Simulation summary

When tetragonal (P42/nmc) ZrO2 with Y on 12.5% of the cation sites and compensating vacancies on 3.12% of the O sites, with the dopants filling adjacent cation planes in turn, normal to the polar phase's a axis (no applied stress or strain, modeled with a Zr$_{28}$Y$_4$O$_{62}$ cell) is calculated with HSE06 on r2SCAN+rVV10 geometries (remark: the same calculation in r2SCAN+rVV10 missed its lab check; the polar phase is strongly distorted), the energy relative to the polar orthorhombic Pca2_1 phase is -34.5 meV per formula unit.
When As at the Hf position in monoclinic HfO$_2$ (space group P2$_1$/c) (total magnetic moment 1 μB for q = -4 and 0 μB for q = -5) is calculated with HISS + one-dimensional multiphonon theory with HSE06 coupling (remark: it has rearranged away from the named sites; one charge is never the lowest (negative U); an unsure charge correction; the repulsion is overstated; such values missed their lab check badly, and real capture can be far faster), the electron trapping cross-section at 300 K, direct multiphonon mechanism, trap charge -4 before capture is 1.1e-22 cm².
When the reaction Ru(chd)* + O* → Ru* + cyclo[CH(O)CH2CH2CHCHCH]* on Ru(10-15) (chd: 1,3-cyclohexadiene) is calculated with optB88-vdW//rev-vdW-DF2 (remark: the same calculation in rev-vdW-DF2 missed its lab check; the barrier may be too low, as DFT didn't follow the whole path; the barrier may be far too high, as the path may not begin at the reactant's lowest pose; only an estimate, as no saddle converged), the energy barrier measured from the isolated adsorbed reactants is 1.66 eV.
When the reaction O-H* + SiH3(nBu) → O-SiH2(nBu)* + H2 (SiH3(nBu) = butylsilane) on a-SiO$_2$ (4.1 OH/nm²) (1.45 nm² surface unit cell, gas-phase pressure of 10 Pa) is calculated with transition-state theory on optB88-vdW//r2SCAN+rVV10 (remark: r2SCAN+rVV10 missed its lab check on sticking probabilities; one patch of a glass that a learned potential made; the slab has a lower form), the Arrhenius activation energy of the surface reaction starting from the adsorbed state at 250 °C is 1.37 eV, the log10 k$_{fwd}$ (k$_{fwd}$ in s⁻¹, adsorbed reactant) at 250 °C is -2.0, the decadic logarithm of the reverse reaction rate constant, k in s⁻¹, at 250 °C is -12.7 and the log10 of the reaction probability at 250 °C is -11.3.